- AcZn2PN4 in I-42m, tetragonal, neutral phosphorus-on-zinc antisite (P_Zn), 32-atom supercell: DFT-r2SCAN total magnetic moment per cell 1 Bohr magnetons, largest local magnetic moment (spin contribution) 0.170 Bohr magnetons
- ScIn2AlN4 in R3m, rhombohedral, zinc on the aluminum site (Zn_Al), sublattice concentration 1/4: DFT-r2SCAN total magnetic moment per cell 1 Bohr magnetons, largest local magnetic moment (spin contribution) 0.169 Bohr magnetons
- Sb2AsS2 in C2/m, monoclinic, iron on the antimony site (Fe_Sb) (3-fold site), sublattice concentration 1/12: r²SCAN+D3(BJ) total magnetic moment per cell 4.998 Bohr magnetons, largest local magnetic moment (spin contribution) 3.528 Bohr magnetons
- chromium(III) iodide in P-31m, trigonal, neutral hydrogen at an interstitial site (H_i), 24-atom supercell: DFT (LDA) total magnetic moment per cell 19 Bohr magnetons, largest local magnetic moment (spin contribution) 2.962 Bohr magnetons
- magnesium boronitride in P4/mmm, tetragonal, nickel on the boron site (Ni_B), sublattice concentration 1/4: DFT (LDA) (remark: doubtful: the moment doesn't fit the electron count, so bands are partly filled on this k-mesh) total magnetic moment per cell 1.756 Bohr magnetons, largest local magnetic moment (spin contribution) 0.890 Bohr magnetons
- Tl2MnSnCl6 in R-3, rhombohedral, chromium on the manganese site (Cr_Mn), sublattice concentration 1/4: DFT-r2SCAN (remark: not the ground state) total magnetic moment per cell 19 Bohr magnetons, largest local magnetic moment (spin contribution) 4.535 Bohr magnetons
- M-type gadolinium orthotantalate, chromium on the tantalum site (Cr_Ta), sublattice concentration 1/4: DFT-r2SCAN total magnetic moment per cell 29 Bohr magnetons, largest local magnetic moment (spin contribution) 6.942 Bohr magnetons
- RbNaS in P4/nmm, tetragonal, zinc on the sodium site (Zn_Na), sublattice concentration 1/8: DFT-PBEsol (remark: doubtful) total magnetic moment per cell 0.109 Bohr magnetons, largest local magnetic moment (spin contribution) 0.006 Bohr magnetons
- O1-NiO2 in P-3m1, P substituting for O, 1 in 18: rVV10 total magnetic moment per cell 0.925 Bohr magnetons, largest local magnetic moment (spin contribution) 0.214 Bohr magnetons
- sulfuric anhydride in P21/c, monoclinic, antimony on the sulfur site (Sb_S), sublattice concentration 1/8: MS0 total magnetic moment per cell 1 Bohr magnetons, largest local magnetic moment (spin contribution) 0.713 Bohr magnetons
- SrO4Cl2, neutral missing strontium atom (v_Sr) in a sheet, 28-atom supercell: WC total magnetic moment per cell 2 Bohr magnetons, largest local magnetic moment (spin contribution) 0.102 Bohr magnetons
- Ba2OsBiO6 in R-3, rhombohedral, sulfur on the oxygen site (S_O), sublattice concentration 1/18: DFT-r2SCAN (remark: not the ground state; doubtful: two programs disagree under PBEsol) total magnetic moment per cell 9 Bohr magnetons
- double perovskite Ca2MnWO6, neutral tungsten-on-manganese antisite (W_Mn), 40-atom supercell: r²SCAN+rVV10 (remark: not the ground state) total magnetic moment per cell 17 Bohr magnetons, largest local magnetic moment (spin contribution) 4.253 Bohr magnetons
- HfNb3O6 in R-3, Br substituting for O (3-fold site), 1 in 24: DFT-r2SCAN total magnetic moment per cell 1 Bohr magnetons, largest local magnetic moment (spin contribution) 0.279 Bohr magnetons
- iron(II) pyrophosphate in C2/m, monoclinic, silicon on the phosphorus site (Si_P), sublattice concentration 1/6: DFT-HSE06 total magnetic moment per cell 25 Bohr magnetons, largest local magnetic moment (spin contribution) 3.960 Bohr magnetons
- potassium monouranate in I4/mmm, tetragonal, neutral missing potassium atom (v_K), 35-atom supercell: DFT-PBEsol (remark: doubtful: the moment doesn't fit the electron count, so bands are partly filled on this k-mesh) total magnetic moment per cell 0.715 Bohr magnetons, largest local magnetic moment (spin contribution) 0.033 Bohr magnetons
- CaInVF6 in P312, neutral Ca interstitial, 27-atom cell: PBEsol+U total magnetic moment per cell 8 Bohr magnetons, largest local magnetic moment (spin contribution) 2.658 Bohr magnetons
- MgHf2O5 in Cmc21, neutral H interstitial, 32-atom cell: DFT-PBEsol total magnetic moment per cell 1 Bohr magnetons, largest local magnetic moment (spin contribution) 0.090 Bohr magnetons
- CuMoO4-III in P-1, Cl substituting for O (next to 1 Cu and 2 Mo), 12.5% Cl: SOGGA (remark: not the ground state) total magnetic moment per cell 1 Bohr magnetons, largest local magnetic moment (spin contribution) 0.428 Bohr magnetons
- n = 2 Ruddlesden–Popper Sr3Ti2O7, bromine on the oxygen site (Br_O) (site 2 of 3), sublattice concentration 1/14: DFT-r2SCAN (remark: doubtful) total magnetic moment per cell 0.254 Bohr magnetons, largest local magnetic moment (spin contribution) 0.094 Bohr magnetons
- CsAlSe2 in Ama2, orthorhombic, silicon on the aluminum site (Si_Al), sublattice concentration 1/8: DFT (LDA) total magnetic moment per cell 1 Bohr magnetons, largest local magnetic moment (spin contribution) 0.356 Bohr magnetons
- Mg2GeSiN4 in Pmn21, orthorhombic, bismuth on the silicon site (Bi_Si), sublattice concentration 1/4: DFT-r2SCAN total magnetic moment per cell 1 Bohr magnetons, largest local magnetic moment (spin contribution) 0.251 Bohr magnetons
- vacancy-ordered double perovskite K2TiCl6 in Fm-3m, Sr substituting for K, 1 in 8: r²SCAN+D3(BJ) total magnetic moment per cell 1 Bohr magnetons, largest local magnetic moment (spin contribution) 0.235 Bohr magnetons
- ZnReF6 in R-3, rhombohedral, silver on the zinc site (Ag_Zn), sublattice concentration 1/4: DFT-PBEsol total magnetic moment per cell 11 Bohr magnetons, largest local magnetic moment (spin contribution) 1.704 Bohr magnetons